DFT results

europium (Eu) (space group #194); HSE12s; net magnetic moment μ 7.45 μB/atom